r²SCAN-D4//ωB97X-D3(BJ) gives the gas-phase dissociative ionization e⁻ + Rh(hfac) → Rh + hfac⁺ (rearranged) + 2 e⁻ (hfac: hexafluoroacetylacetonato) (remark: not checked against measurements; a ground state's spin is unsure; an atom's spin-orbit lowering may be too small) a thermodynamic threshold (T = 0 K) of 13.84 eV.

HSE06 on r²SCAN geometries predicts that a Ga atom (neighbours O at 1.77, 1.85, 1.87 and 1.89 Å; nearest metal Zn at 2.78 Å; 3.78 Å from the defect) at interstitial H (charge +1; as a hydroxyl; nearest metals In at 2.4 Å, In at 2.6 Å, Ga at 2.6 Å, Ga at 2.6 Å and Zn at 2.7 Å) in amorphous indium gallium zinc oxide with an atomic ratio of In:Ga:Zn = 3:2:1 (remark: such values missed their lab check; a learned potential made the glass) has a ⁷¹Ga QCC (C_Q) of -30.1 MHz and a quadrupolar asymmetry of 0.23.

r2SCAN gives a Ga atom (bonded to 4 O; to 5 O without the defect; 3.84 Å from the defect) at an O vacancy (charge +2; the missing O was bonded to 3 Ga; nearest metals Ga at 2.2 Å, Ga at 2.3 Å, Ga at 2.7 Å, Ga at 3.3 Å and Ga at 3.8 Å) in amorphous Ga2O3 (a-Ga2O3) (remark: not checked against measurements; a learned potential made the glass; without the cell's charged background, about 0.2 eV higher per unit of positive charge; with the core hole its sign may differ) a Ga 1s binding energy shift without final-state effects, relative to the Ga average in the defect-free film of 0.27 eV and a Ga 1s BE shift (initial state only, same atom, defective minus pristine) of 0.43 eV.

r2SCAN gives the Σ85 (11 7 0)[001] symmetric tilt grain boundary in bcc Mo (remark: not checked against measurements) a work of separation of 4.54 J m-2.

r²SCAN+rVV10 gives 4H-SiC(0001), with one H on each top Si atom, after adsorbing 8.1 H per nm² (0.98 nm² cell) (remark: a rebuilt layer, which a real surface needn't reach; from a provisional projection; on the hexagonally stacked one of this polytype's two terraces) a mean ICOHP of the intact C–Si back bonds before modification, for surface C bonded to 1 H of the added atoms of -7.08 eV and an avg. ICOHP (C–Si back bonds, intact), after modification, surface C bound to 1 added H of -7.29 eV.

PBE0-D3(BJ)/SMD//B3LYP-D4 predicts that the aqueous cleavage of the Si-F bond of Si(OSiH3)3-F (a cluster model of fluorinated SiO2) by water (helped by NH4⁺) (3 further explicit waters, etchant at 1 mol/L, associative path) (remark: this method missed its lab check) has a free energy of activation ΔG_act (25 °C, max. rise from reactants or any prior minimum) of 83.7 kJ mol⁻¹ and a lg(k/s⁻¹) per bond from Eyring theory at 25 °C and c(etchant) = 1 mol/L of -1.9.

RPBE//r²SCAN+rVV10 predicts that the etch step (*Si)2(*SiCl)SiCl + HCl(g) → (*Si)(*SiCl)SiCl2 + *SiH (HCl breaking the Si-Si back bond) on Si(100)-(2×1):Cl with one Cl on each dimer atom (1.18 nm² cell) (remark: not checked against measurements) has an adsorption energy of the reactant in the initial state, negative when bound of 0.07 eV and a reaction energy from the separated reactants to the product of 0.96 eV.

ωB97M-V/C-PCM//B3LYP-D4 with no outer waters predicts that I⁻ coordination to the [Ag(H2O)5]⁺ cation in water, giving neutral [AgI(H2O)] with loss of 4 H2O (remark: the same calculation in ωB97M-V/SMD missed its lab check; a structure keeps a stray imaginary mode) has a base-10 logarithm of the binding constant K at 25 °C of 9.2.

r²SCAN-D4//ωB97X-D3(BJ) gives the gas-phase dissociative ionization e⁻ + SiMe3(Me-amd) → SiMe2(Me-amd)⁺ + CH3 + 2 e⁻ (Me-amd: N,N'-dimethylacetamidinato) (remark: not checked against measurements) a thermodynamic threshold (T = 0 K) of 7.38 eV.

r²SCAN+rVV10 gives chromium at an interstitial site (Cr_i) in ordered InAs0.25P0.75 in P-43m, cubic (an ordered alloy) a nearest-neighbour Cr–P distance, charge state +2 of 2.47 Å and a nearest-neighbour Cr–P distance, charge state +1 of 2.53 Å.

r²SCAN+rVV10 gives the band of the skeletal bend at Mo bonded to Cl, Ge and two O (one mode per cell) at the reacting site after the step Ge-H* + MoO2Cl2 → Ge-MoO2Cl* + HCl on H-terminated Ge(100)-(2×1) (one H per dimer atom) (1.3 nm² cell) (remark: the product may have lower forms) a relative weight of the specified vibration in the band of 77 %.

a mean-field microkinetic model on rev-vdW-DF2 (worse than guessing on published processes) predicts that thermal ALD of iridium on the Ir(111) surface with (methylcyclopentadienyl)(1,5-cyclooctadiene)iridium(I), O2 and CH3OH dosed in that order (doses: 10 Pa for 2 s then 100 Pa for 10 s then 100 Pa for 10 s, with 5 s purges, cod: 1,5-cyclooctadiene) (remark: this model missed its lab check; the model has no sink for the precursor's carbon, so any that stays limits growth; no sign that the precursor is stable; rests on which adsorbates are assumed to crowd each other; the precursor may go on decomposing, so the real window may end far lower; the film may be impure; near this end, the outcome rests on a by-product's vapour pressure, which is very unsure; near this end, etching may be this functional's error) has an upper bound of the ALD temperature window, 50–400 °C scan of 325 °C.

r2SCAN gives an O atom (bonded to 2 In and 1 Ga; 3.65 Å from the defect) at an O vacancy (charge +2; the missing O was bonded to 3 In; nearest metals In at 1.7 Å, In at 2.3 Å, In at 2.4 Å, In at 3.1 Å and In at 3.3 Å) in amorphous In-Ga-Zn oxide (In:Ga:Zn = 10:1:1) (remark: such values missed their lab check; a learned potential made the glass; includes a lasting rearrangement of the glass; the sign means little, as η is near 1) a C_Q(¹⁷O) of 4.89 MHz and a quadrupolar asymmetry of 0.91.

r²SCAN+rVV10 gives amorphous SiO2 with OH (rearranged, 1.4 HF adsorbed per nm²) (1.45 nm² cell) (remark: a rebuilt layer, which a real surface needn't reach; one patch of a glass that a learned potential made) a mean atoms-in-molecules (AIM) charge by Bader partitioning for added F with Si coordination number 1 of -0.87 e and a d(F-Si), mean for added F bonded to 1 Si of 1.593 Å.

HSE06-D3(BJ)//r²SCAN+rVV10 gives the reaction [C4H9S]* + MoCl5 → Cl* + [C4H9S]MoCl4 at a full inhibitor layer of butanethiol (bound by BuSH + OH* → C4H9S* + H2O; 4.1 per nm²) on amorphous MoO3 surface bearing 4.1 OH groups per square nanometer, a model of the native oxide on Mo metal (1.46 nm² cell) (remark: not checked against measurements; a lower path may exist; from a constrained structure, not a true saddle; one patch of a glass that a learned potential made) an apparent barrier (transition state vs. separated reactants) of 0.82 eV and an activation energy Ea referenced to the adsorbed state of 1.72 eV.

r²SCAN+rVV10 + harmonic transition-state theory on rescaled r²SCAN geometries and vibrations gives migration of the oxygen interstitial in NTa in P-6m2, hexagonal (in the fastest direction, along [001]) (remark: not checked against measurements; a lower path may have been missed; most of the impurity would be trapped at vacancies, so a measured diffusivity would be lower) a base-10 logarithm of the diffusivity D (m²/s) at 100 °C of -62.1, a base-10 logarithm of the diffusivity D (m²/s) at 400 °C of -37.1, a base-10 logarithm of the diffusivity D (m²/s) at 800 °C of -25.4, an Arrhenius activation energy Ea of diffusion at 400 °C of 4.17 eV and a log₁₀[D₀/(m² s⁻¹)] at 400 °C of -5.9.

optB86b-vdW on r²SCAN geometries gives migration of the Cu_N–V_N pair in N2TaTi in I41/amd, tetragonal (an ordered alloy) (remark: not checked against measurements) a vacancy–solute binding energy, positive for attraction of 0.55 eV.

r²SCAN+rVV10 with PBEsol's Born charges and ε∞ predicts that a perovskite SrTiO3 supercell of 8 formula units with 2 Ti replaced by Al and 1 O removed (lowest arrangement found, stress-free, space group Amm2, pseudocubic axes a ≤ b ≤ c, single domain at 0 K and fixed strain) (remark: this method missed its lab check; functionals disagree over twofold along one direction; its symmetry isn't settled; omits the quantum motion that keeps real SrTiO3 non-polar) has an average static permittivity ⟨εs⟩ of 197, a lower bound on the static permittivity along a of 83, a lower bound on the static permittivity along b of 83 and a total (ionic + electronic) dielectric constant in the c direction of 385.

rev-vdW-DF2 predicts that the reaction H2O* → OH* + H* on Co(0001) (remark: this method missed its lab check) has an activation energy from the adsorbed reactant of 0.90 eV and an apparent activation energy relative to the gas-phase reactant of 0.46 eV.

LAK on r²SCAN geometries predicts that an O atom (bonded to 3 Ga at 1.83 to 1.95 Å) in a-Ga-Zn-O (cation ratio Ga:Zn = 5:1) (defect-free, quenched sample 2) (remark: such values missed their lab check; a learned potential made the glass) has a C_Q(¹⁷O) of 4.13 MHz.

PBEsol predicts that the band of the Al-F stretch of F bonded to Al (one mode per cell) on AlN(10-10), with one F on each top Al and one H on each top N (0.9 nm² cell) (remark: not checked against measurements) has an infrared band strength per cell for out-of-plane polarisation of 170 km/mol.

harmonic transition-state theory on r²SCAN+rVV10//rev-vdW-DF2 predicts that the reaction Ti(N(CH3)2)(Cp)* → Ti(N(CH3)2)* + (Cp)* on N/Ti-terminated TiN(100) (remark: the same calculation in rev-vdW-DF2 missed its lab check on barriers) has a 200 °C forward rate constant, log10(k/s⁻¹) of -13.5, a 300 °C forward rate constant, log10(k/s⁻¹) of -8.8, a 400 °C forward rate constant, log10(k/s⁻¹) of -5.4 and a 300 °C reverse rate constant per site at unit coverages, log10(k/s⁻¹) of 7.5.

r²SCAN ΔSCF on r²SCAN+rVV10 geometries predicts that an O atom (in C12H27HfO3; bonded to C and Hf, and to Hf of the surface; one of 2 alike) of the adsorbed product of the step O-H* + Hf(OtBu)4 → O-Hf(OtBu)3* + tBuOH on OH-terminated m-HfO2(-111) (terminal OH: 2.3 nm⁻², bridging OH: 2.3 nm⁻²) (coverage 0.76 per nm²) (remark: its lab check passed, but had no case like this; the product may have lower forms) has an O 1s BE (vs. E_vac of the adsorbate-free surface, one-point calibration to experiment) of 536.52 eV, a binding energy offset of the oxygen 1s photoemission peak from the substrate's own peak of 1.32 eV, an O 1s CLS in the initial-state approximation, relative to the substrate peak of 0.82 eV and a final-state contribution to the O 1s core-level shift relative to the substrate peak of 0.50 eV.

rev-vdW-DF2 gives subsurface interstitial O under the Al-terminated γ-TiAl(110) surface (indices of the four-atom cell, the most weakly bound atom of an adsorbed layer of 4.4 O atoms/nm² (3 per cell), with the others left on the surface, most stable site 2.15 to 5 Å deep) (remark: this method missed its lab check on pure metals) a relative energy vs. surface O of 0.56 eV.

HSE06 gives an iron substitutional on aluminum (Fe_Al) in α-Al2O3 in R-3c, rhombohedral (net spin 4 μB at charge +1 and 5 μB at charge 0, in a metastable form at charge +1) (remark: such values missed their lab check) a Franck–Condon relaxation energy in charge state +1 after a vertical transition from charge state 0 of 1.07 eV, a SHR in charge state +1, from the geometry of charge state 0 of 15, an effective vibrational energy ħΩ of the charge +1 state along the +1/0 configuration coordinate of 58 meV, a Franck–Condon relaxation energy in charge state 0 after a vertical transition from charge state +1 of 1.34 eV, a SHR in charge state 0, from the geometry of charge state +1 of 19 and an effective vibrational energy ħΩ of the charge 0 state along the +1/0 configuration coordinate of 63 meV.

HSE06 predicts that a single oxygen vacancy with an added NH unit near the amorphous Al2O3/amorphous InGaZnO4 heterointerface (1.5 Å into the amorphous InGaZnO4 from interface 1) (remark: one site in one model) has a total spin magnetisation in charge state +1 of 1 μ_B and a Hirshfeld spin on the main spin-bearing atom, N, q = +1 of 0.73 μ_B.

transition-state theory on ωB97M-V//PBE0-D3(BJ) gives the gas-phase reaction MoO(OtBu)4 → MoO(OH)(OtBu)3 + Me2C=CH2 (remark: not checked against measurements) a log10[k∞(200 °C)/s⁻¹] of -6.7, a log10[k∞(300 °C)/s⁻¹] of -3.1 and a log10[k∞(400 °C)/s⁻¹] of -0.5.

RPBE//r²SCAN+rVV10 gives the reaction Si (adatom) + Ge (top layer) → Si (top layer) + Ge (adatom) (an adatom's exchange into the top layer) on clean Ge(001)-2x1 (2.56 nm² cell) (remark: not checked against measurements) an energy barrier of 0.67 eV and a reverse activation barrier Ea(rev) of 0.87 eV.

HSE06 predicts that one N atom replacing one O atom in amorphous In-Ga-Zn oxide (In:Ga:Zn atomic ratio 3:1:2) (mean over sites, Fermi level at the conduction band minimum, against ½N2 and ½O2) (remark: a learned potential made the glass; not checked against measurements, and a related check on crystals missed) has an energy of formation for charge state +1 of 5.19 eV and an energy of formation for charge state -1 of 4.10 eV.

r2SCAN predicts that an O atom (bonded to 3 In and 1 Ga; 3.02 Å from the defect) at an O vacancy (charge 0; the missing O was bonded to 1 In, 1 Ga and 1 Zn; nearest metals Ga at 1.6 Å, Zn at 1.6 Å, In at 2.0 Å, In at 3.5 Å and Ga at 3.6 Å) in amorphous indium gallium zinc oxide with an atomic ratio of In:Ga:Zn = 2:1:2 (remark: not checked against measurements; a learned potential made the glass; with the core hole its sign may differ) has an O 1s binding energy shift without final-state effects, relative to the O average in the defect-free film of 0.28 eV and an O 1s BE shift (initial state only, same atom, defective minus pristine) of 0.11 eV.

r²SCAN-D4//ωB97X-D3(BJ) predicts that the gas-phase reaction HfCpCl3 + Si(OH)2(OSiH3)2 → Hf(OSi(OH)(OSiH3)2)Cl3 + CpH (second reactant: a molecular model of a geminal silanol; surface modeled: silica) (remark: not checked against measurements; the new group bends back onto the metal, which a surface may not allow) has a ΔHr(T = 298 K) of -1.5 kJ mol⁻¹.

a collision-limit estimate on ωB97M(2)//PBE0-D3(BJ) gives the gas-phase reaction InF3(PMe3) → InF3 + PMe3 (remark: not checked against measurements) an upper-limit estimate of log10(k∞ / s⁻¹) at T = 200 °C of 0.0, an upper-limit estimate of log10(k∞ / s⁻¹) at T = 300 °C of 3.0 and an upper-limit estimate of log10(k∞ / s⁻¹) at T = 400 °C of 5.1.